First-principles data

Measurements on unstrained Cl1 O1 V1 (Pmmn) find a band gap of 2.0 eV (bulk). HSE06+D3(BJ) gives orthorhombic Cl1 O1 V1 [Pmmn] (under biaxial strain of +2.25% in the (001) plane) a computed band gap of 2.49 eV.